DFT results

When CdTlAsSe (R3m) is calculated with PET-OMat-S (machine-learned potential), the bulk modulus is 40 GPa.
When rocksaline MgMoN2 (applied [0001]–[11-20] shear of +6.75%) is calculated with DFT (LDA), the orientationally averaged electronic relative permittivity εr,∞ is 11.70 and the orientationally averaged refractive index in the long-wavelength limit is 3.420.
When ordered W0.2Mo0.8C (P-6m2) is calculated with MACE-MPA-0 (machine-learned potential), the elastic stiffness constant C44 is 129.1 GPa, the Poisson's ratio (Hill) is 0.313, the longitudinal sound velocity vl (polycrystalline) is 7.757 km s⁻¹, the shear sound speed (polycrystalline) is 4.047 km s⁻¹ and the θD from elastic constants is 620.2 K.
We ran hybrid DFT (HSE06) on IrPdCuGa (F-43m) (under 2.5 GPa) and found that its calculated energy gap is 0.00 eV.
We ran hybrid DFT (HSE06) on MoRu2Zn (Fm-3m) (under 10 GPa) (remark: without LO-TO splitting) and found that its ω_max(Γ) is 264 cm-1.
When CsNa2SbSe4 (I-42m) is calculated with DFT (r2SCAN), the orientationally averaged electronic relative permittivity εr,∞ is 4.088 and the orientationally averaged refractive index in the long-wavelength limit is 2.022.
We ran hybrid DFT (HSE06) on CsMgAgS2 (Cmme) (+3% equibiaxial strain in (010)) and found that its calculated energy gap is 3.39 eV.
When Sr3CaSiGeO8 (C2) is calculated with DFT (r2SCAN) (remark: doubtful), the hole conductivity effective mass (directional harmonic mean) is 2.269 m₀.
When Sc3FeO (Pm-3m) is calculated with PET-OMat-S (machine-learned potential), the V/N is 17.4 Å³ per atom.
When TaRu2 (Cmmm) is calculated with PET-OMat-S (machine-learned potential), the V/N is 15.3 Å³ per atom.
We ran RS-DDH on ordered MgSb1.25As0.75 (P1) and found that its calculated energy gap is 1.30 eV.
We ran evGW0@PBEsol on γ-Ge3N4 (Fd-3m) (+1% [001] uniaxial strain) and found that its calculated energy gap is 3.20 eV.
We ran PET-OMat-S (machine-learned potential) on HfTiZnCu (P4mm) (remark: without LO-TO splitting) and found that its ω_max(Γ) is 247 cm-1.
When LaPdAs2 (R-3m) is calculated with hybrid DFT (HSE06) (remark: doubtful: it includes the strain energy of another functional's geometry), the formation energy is -0.94 eV atom⁻¹.
We ran DFT (r2SCAN) on Al3As2Sb (P3m1) and found that its lowest zone-center optical phonon frequency (negative if imaginary) is 57.38 cm-1, its directionally averaged lattice thermal conductivity κL at 300 K is 47.35 W/m-K, its lattice thermal conductivity perpendicular to the c axis at 300 K is 53.65 W/m-K, its lattice thermal conductivity parallel to c (300 K) is 34.74 W/m-K and its mean phonon thermal conductivity κph at 300 K, excluding phonon-isotope scattering is 48.19 W/m-K.
When YCoH6 (R-3m) is calculated with hybrid DFT (HSE06), the bulk modulus is 86 GPa.
We ran r²SCANh on ordered Sr0.5Ca0.5O (R-3m) (-4.5% equibiaxial strain in (11-20)) and found that its calculated energy gap is 4.49 eV.
When TaMn4Ru (F-43m) is calculated with DFT (PBEsol), the density of electronic states g(E) within roughly 0.2 eV on either side of the Fermi level is 0.951 states/eV per atom.
When PB3O6 (C2) is calculated with DFT (PBEsol), the formation energy is -2.23 eV atom⁻¹.
When HfSnO4 (P21/c) is calculated with DSH, the calculated energy gap is 5.41 eV.
When LiZn2InSe4 (I-42m) is calculated with vdW-DF2 (remark: without LO-TO splitting), the ω_max(Γ) is 345 cm-1.
When Ba2SrNiO4 (C2/c) is calculated with r²SCAN+rVV10, the formation energy is -2.44 eV atom⁻¹.
We ran mTASK on ordered Sc0.4In0.4Ga0.2N (R3m) and found that its calculated energy gap is 2.75 eV.
When L12 TiCo3 (Pm-3m) is calculated with EAM (force field), the lowest zone-center optical phonon frequency (negative if imaginary) is 175.6 cm-1.